{"compound": "Cd5Hg3S5Se3", "space_group": "P3m1, #156", "method": "DFT-PBEsol", "remark": "without LO-TO splitting", "highest optical phonon frequency at Γ [1/cm]": 284}
{"compound": "PbBeS2", "space_group": "Pmc2_1, #26", "method": "DFT-HSE06", "remark": "without LO-TO splitting", "highest optical phonon frequency at Γ [1/cm]": 572}